Calculated properties

crystal & space group & case & theory & remark & result \\
\hline
Sc3NiZn2 & P4/mmm & - & HSE06 hybrid DFT & - & density of states within about 0.2 eV of the Fermi level 0.533 states/eV per atom \\
Zr4V4RuNi3 & Amm2 & neutral Ru-on-Zr antisite (next to 6 Ni, 1 Ru, 5 V and 4 Zr), 36-atom cell & r2SCAN meta-GGA & - & mean outward shift of the defect site's first shell of neighbours -0.030 Å; largest shift of a host atom 0.295 Å \\
ZrTe2 & P63mc & 2D slab, 3 layers & HSE12s & doubtful: the result may have an error that comes from the set-up or the analysis & work function 5.0 eV \\
RhNiCuZn & F-43m & (110) surface plane, 4.1 Å film & vdW-DF-cx & doubtful & work function 4.7 eV \\
LaGe2NbO8 & I-4 & neutral missing germanium atom (v_Ge) (site 2 of 2), 60-atom cell & r2SCAN meta-GGA & - & mean outward shift of the defect site's first shell of neighbours 0.123 Å; largest shift of a host atom 0.856 Å \\
Nb8Fe & Fmmm & - & MEAM (force field) & - & bulk modulus 173 GPa \\
Mg2IrSi2 & P4/mbm & neutral missing iridium atom (v_Ir), 40-atom cell, from the pure elements & DFT (PBEsol) & - & defect formation energy 3.9 eV \\
TaV2Ru & F-43m & (110) surface plane, 6.5 Å film & r2SCAN meta-GGA & - & mean distance to the nearest neighbour 2.580 Å; distance between the film's outermost nuclei 4.377 Å; shortest distance between two atoms 2.520 Å \\
ScPt6Zn & P4/mmm & Ga substituting for Zn, 1 in 4 & r2SCAN meta-GGA & - & lattice constant a 3.948 Å; lattice constant c 7.837 Å; mean distance from the doped site to its 12 nearest neighbours 2.768 Å; change in volume per atom 0.164 % \\
Zr4ZnGaC2 & P-6m2 & (11-20) surface, 4.9 Å film & r2SCAN+SOC & doubtful: it includes the strain energy of another functional's geometry & surface energy 2.0 J/m2 \\
Hf5Ge3 & P63/mcm & beryllium-on-germanium substitution (Be_Ge), 1 in 12 & HSE06 hybrid DFT & - & density of states within about 0.4 eV of the Fermi level 0.362 states/eV per atom \\
Sc3Se2S & Immm & (100) surface plane, 7.5 Å film & DFT (PBEsol) & - & density of states within about 0.2 eV of the Fermi level 0.631 states/eV per atom \\
SrPo & Fm-3m & - & PET-MAD-S 1.6 (machine-learned potential) & - & bulk modulus 33 GPa \\
Sr2AuCu & P21/m & (010) surface plane, 8.9 Å film & DFT (PBEsol) & - & work function 2.9 eV \\
Sr2Y2O5 & C2/m & - & DD-RSH-CAM & - & computed band gap 6.1 eV \\
TaSe4 & P4/mcc & (110) surface plane, 16.7 Å film & HSE06 hybrid DFT & doubtful: it includes the strain energy of another functional's geometry & surface energy 0.0 J/m2 \\